First-principles data

Crystal, Symmetry, System, Method, Remark, log10 of the chlorine solubility (atoms per host atom) at 100 °C, log10 of the chlorine solubility (atoms per host atom) at 400 °C, log10 of the chlorine solubility (atoms per host atom) at 800 °C
Ti2N, P42/mnm, "interstitial Cl, Cl takes a site of N and pushes that atom out, under 1 bar of Cl2, if no compound forms", r²SCAN+rVV10 on rescaled r²SCAN geometries, "not checked against measurements; the lowest interstitial has a host atom off its site, which may take a high barrier to reach; in the undisturbed crystal it would dissolve less, bind to vacancies more strongly and perhaps move faster", -23.7, -15.2, -11.2